Computed values

VNi15Ge4 (P4/mmm) / DFT-r2SCAN / magnetic moment 0.00 μB per atom